Simulation summary

[WC] NbW5Ta2 (space group I4/mmm): near-Fermi-level density of states (DOS, window half-width ≈ 0.2 eV) = 0.472 states/eV per atom
[r²SCAN+rVV10] HfZrNbTe6 (space group P3m1), +1.6% biaxial strain in the (0001) plane (remark: without LO-TO splitting): top zone-centre optical mode = 230 1/cm